Nd2Be2SiO7 in P-421m, at 600 K; r²SCAN; upper cut-off frequency enclosing 50% of the integrated spectral thermal conductivity κ(ω) for 100 nm grains: 77 cm⁻¹; upper cut-off frequency enclosing 90% of the integrated spectral thermal conductivity κ(ω) for 100 nm grains: 336 cm⁻¹